Calculated properties

At the r2SCAN+rVV10 level, Cs2CrVS4 (Fddd, No. 70) shows an effective density of valence states at 300 K of 5.5e+19 per cm³, a distance to the next valence band of its spin of 0.02 eV and a distance to the valence top of the other spin of 1.85 eV.